Calculated properties

[DFT-r2SCAN] ZrGeO4 (I4_1/amd): stiffness matrix element C33 = 440.9 GPa, stiffness matrix element C44 = 91.64 GPa, isotropic Poisson ratio (VRH) = 0.314, longitudinal sound speed in the polycrystalline material = 7.895 km/s, S-wave velocity of the polycrystalline material = 4.115 km/s, Θ_D (elastic) = 602.0 K
[DFT-r2SCAN] GaSc2YC (P4/mmm): stiffness matrix element C33 = 225.8 GPa, stiffness matrix element C44 = 71.09 GPa, isotropic Poisson ratio (VRH) = 0.170, longitudinal sound speed in the polycrystalline material = 6.863 km/s, S-wave velocity of the polycrystalline material = 4.326 km/s, Θ_D (elastic) = 526.4 K
[DFT-HSE06] KZnP (P-6m2), on the lattice of RbZnP: stiffness matrix element C33 = 42.45 GPa, stiffness matrix element C44 = 8.87 GPa, isotropic Poisson ratio (VRH) = 0.218, longitudinal sound speed in the polycrystalline material = 4.542 km/s, S-wave velocity of the polycrystalline material = 2.727 km/s, Θ_D (elastic) = 300.8 K
[DFT-r2SCAN] AlSrBa2O (P4/mmm), fixed Ba2SrInO cell: stiffness matrix element C33 = 59.76 GPa, stiffness matrix element C44 = 25.75 GPa, isotropic Poisson ratio (VRH) = 0.244, longitudinal sound speed in the polycrystalline material = 3.796 km/s, S-wave velocity of the polycrystalline material = 2.208 km/s, Θ_D (elastic) = 230.4 K
[rev-vdW-DF2] ZrTaSTe3 (P3m1): stiffness matrix element C33 = 42.58 GPa, stiffness matrix element C44 = 14.54 GPa, isotropic Poisson ratio (VRH) = 0.238
[DFT-PBEsol] ordered Mg0.5Cd0.5Se (R3m): stiffness matrix element C33 = 78.51 GPa, stiffness matrix element C44 = 13.31 GPa, isotropic Poisson ratio (VRH) = 0.362, longitudinal sound speed in the polycrystalline material = 3.950 km/s, S-wave velocity of the polycrystalline material = 1.837 km/s, Θ_D (elastic) = 204.8 K
[DFT-HSE06] MnAl6Ge2 (P-62m), on the lattice of MnAl6Si2: stiffness matrix element C33 = 165.1 GPa, stiffness matrix element C44 = 74.02 GPa, isotropic Poisson ratio (VRH) = 0.264, longitudinal sound speed in the polycrystalline material = 6.825 km/s, S-wave velocity of the polycrystalline material = 3.866 km/s, Θ_D (elastic) = 517.4 K
[DFT-PBEsol] In6AuNiPd4 (I4/mmm): stiffness matrix element C33 = 151.4 GPa, stiffness matrix element C44 = 43.76 GPa, isotropic Poisson ratio (VRH) = 0.397, longitudinal sound speed in the polycrystalline material = 3.860 km/s, S-wave velocity of the polycrystalline material = 1.595 km/s, Θ_D (elastic) = 208.2 K
[DFT-PBEsol] ordered Co3Al0.5Ga0.5Si2 (P6/mmm): stiffness matrix element C33 = 364.9 GPa, stiffness matrix element C44 = 104.1 GPa, maximum local spin moment = 0.188 μB, isotropic Poisson ratio (VRH) = 0.256, longitudinal sound speed in the polycrystalline material = 7.397 km/s, S-wave velocity of the polycrystalline material = 4.239 km/s
[DFT-r2SCAN] Zr3ZnIn2 (P4/mmm): stiffness matrix element C33 = 148.1 GPa, stiffness matrix element C44 = 75.64 GPa, isotropic Poisson ratio (VRH) = 0.295, longitudinal sound speed in the polycrystalline material = 4.718 km/s, S-wave velocity of the polycrystalline material = 2.544 km/s, Θ_D (elastic) = 308.4 K
[DFT-r2SCAN] PtFr2H4 (I4/mmm): stiffness matrix element C33 = 27.10 GPa, stiffness matrix element C44 = 6.01 GPa, isotropic Poisson ratio (VRH) = 0.341, longitudinal sound speed in the polycrystalline material = 1.813 km/s, S-wave velocity of the polycrystalline material = 0.890 km/s, Θ_D (elastic) = 101.1 K
[DFT-PBEsol] Fe2LaC2 (I4/mmm): stiffness matrix element C33 = 243.2 GPa, stiffness matrix element C44 = 67.07 GPa, isotropic Poisson ratio (VRH) = 0.273, longitudinal sound speed in the polycrystalline material = 6.192 km/s, S-wave velocity of the polycrystalline material = 3.459 km/s, Θ_D (elastic) = 500.6 K